When Ca2O2F2 in P-3m1, No. 164 is calculated with r2SCAN+rVV10, the ΔHf is -3.2 eV/atom.